{"compound": "LiOH", "system": "neutral H vacancy in a sheet, 24-atom cell", "method": "r²SCAN", "remark": "doubtful", "electron affinity (EA) [eV]": 3.75}
{"compound": "monoclinic Ge2BiSbTe5", "space_group": "Cm", "system": "neutral Te vacancy (site 2 of 5), 36-atom cell, from the pure elements", "method": "PBEsol", "formation enthalpy [eV]": 1.13}
{"compound": "cubic Ti4Co7Ge6", "space_group": "Im-3m", "system": "neutral Ti antisite on the Co site (6-fold site), 34-atom cell, from the pure elements", "method": "LDA", "formation enthalpy [eV]": 1.35}
{"compound": "sinoite (Si2N2O)", "system": "(010) surface plane, 11.0 Å film", "method": "PBE+D4", "VBM depth below vacuum [eV]": 6.60}
{"compound": "fcc Pt", "system": "substitutional Ag atom, 1 in 27", "method": "PET-OMat-S (machine-learned potential)", "ΔE_sub [eV]": 0.12}
{"compound": "monoclinic Ga5AlSb4As2", "space_group": "C2", "method": "r²SCAN", "conduction-band effective mass [mₑ]": 0.04}
{"compound": "trigonal MoSTe", "space_group": "P3m1", "system": "2D sheet, 2 layers", "method": "r2SCAN+rVV10", "remark": "doubtful", "electron affinity (EA) [eV]": 5.97}
{"compound": "CsCl-type KI", "system": "Te at the I position, 1 in 16", "method": "PBEsol", "total spin moment per cell [μB]": 1}